First-principles data

compound, symmetry, case, functional, remark, result
diamond cubic Si, -, "substitutional Ag, charge -2, spin 1/2, about C1 symmetry, nucleus: Si with 3 Si at 2.31 to 2.36 Å and 1 Ag at 2.40 Å, 3.79 Å from the atom with the most spin", DD-PBE0 on HSE06 geometries, -, net unpaired spin inside the atomic Voronoi polyhedron 0.134 electrons
4H-SiC, -, "Cu dopant on a Si site, 4H polytype, charge -1, spin 1, on the hexagonal site of Si, about C3v symmetry, nucleus: Si with 4 C at 1.85 to 1.90 Å, 3.06 Å from the atom with the most spin, mean of 6 alike", r2SCAN on HSE06 geometries, not fully relaxed, net unpaired spin inside the atomic Voronoi polyhedron 0.012 electrons
beta-Si₃N₄, P6₃/m, "N on the Si site, charge +2, spin 1/2, about Cs symmetry, nucleus: Si with 4 N at 1.72 to 1.73 Å, 1.72 Å from the atom with the most spin, the lower in isotropic coupling's size of 2 such", r2SCAN on HSE06 geometries, -, net unpaired spin inside the atomic Voronoi polyhedron 0.008 electrons
alpha-quartz SiO₂, P3₂21, "Al dopant on a Si site next to an interstitial F atom, charge +1, spin 1/2, about C1 symmetry, nucleus: O with 1 Si at 1.66 Å and 1 Al at 1.74 Å, with the most spin", r2SCAN on HSE06 geometries, "a lower, rearranged state exists; HSE06, which gave the structure, may spread the hole too far", net unpaired spin inside the atomic Voronoi polyhedron 0.394 electrons
monoclinic HfO₂, -, "interstitial Mo atom, charge +3, spin 1/2, about C1 symmetry, nucleus: Mo with 7 O at 2.03 to 2.29 Å and 1 Hf at 2.50 Å, part of the defect and with the most spin", HSE06 hybrid DFT, -, net unpaired spin inside the atomic Voronoi polyhedron 0.709 electrons; s-projected spin magnetization within the atom's PAW sphere 0.004 electrons; p-projected spin magnetization within the atom's PAW sphere 0.004 electrons; integrated d spin density inside the atomic PAW sphere 0.616 electrons
rutile SnO₂, P4₂/mnm, "Mg dopant on a Sn site, charge +1, spin 3/2, about Cs symmetry, nucleus: Sn with 6 O at 2.00 to 2.18 Å, 2.18 Å from the atom with the most spin, mean of 2 alike", PBEsol on HSE06 geometries, "a lower, rearranged state exists; the ground state is unsure; not a gapped ground state in this method", net unpaired spin inside the atomic Voronoi polyhedron -0.007 electrons
bixbyite In2O3, Ia-3, "Al on In's site, charge +1, spin 1/2, on the In site with 6 O at a mean 2.19 Å, about C2 symmetry, nucleus: Al with 6 O at 1.93 to 2.00 Å, part of the defect, 1.93 Å from the atom with the most spin", DD-PBE0 on HSE06 geometries, -, net unpaired spin inside the atomic Voronoi polyhedron -0.012 electrons